First-principles data

rMS-RPBEl run on MgSn (space group P-6m2, hexagonal) finished: average volume per atom = 24.4 Å³ per atom
PET-OMat-S (machine-learned potential) run on LaSc2S3 (space group P-3m1) finished: Hill-averaged shear modulus GH = 44.77 GPa, E_VRH = 115.1 GPa, C11 = 141.3 GPa, C12 = 51.34 GPa, C13 = 72.79 GPa, C33 = 128.8 GPa
GGA-PBEsol run on Nb2NiRh3Al6 (space group I4mm, tetragonal) finished: formation enthalpy = -0.74 eV atom⁻¹
PBEsol+U run on LuSbO4 (space group I41/a) (remark: doubtful) finished: hole effective mass (harmonic mean over directions) = 3.986 m₀